{"formula": "NaAlSi2N4", "sg": "Pc", "xc": "r2SCAN meta-GGA", "net magnetic moment μ [μB per atom]": 0.00}
{"formula": "K₂CrS₂", "sg": "Immm", "xc": "GGA-PBE", "largest local moment [μ_B]": 3.23, "volume magnetization μ0M [T]": 0.00, "FM stabilisation energy against the most favourable competing order [meV per magnetic atom]": -10.5}
{"formula": "LaOsC", "sg": "P42/mmc", "xc": "GGA-PBE", "net magnetic moment μ [μB per atom]": 0.00}
{"formula": "CuMg(CO₃)₂", "sg": "P-1", "xc": "r2SCAN meta-GGA", "density ρ [g/cm^3]": 3.69, "energy above the lowest-energy combination of other phases [meV/atom]": 6, "cohesive energy (E_coh) [eV/atom]": 5.47}
{"formula": "FeO2", "sg": "P-31m", "xc": "HSE06 hybrid DFT", "HSE06 band gap [eV]": 1.21}
{"formula": "ordered Sc₂Ga₀.₅Al₀.₅", "sg": "P-6m2", "xc": "GGA-PBE", "cell volume per atom [Å³ per atom]": 21.0}
{"formula": "Ta₃Os₄SiB₂", "sg": "P4/mbm", "xc": "GGA-PBE", "ΔHf [eV/atom]": -0.35}
{"formula": "PNHBr5", "sg": "Cm", "xc": "r2SCAN+D4", "net magnetic moment μ [μB per atom]": 0.00}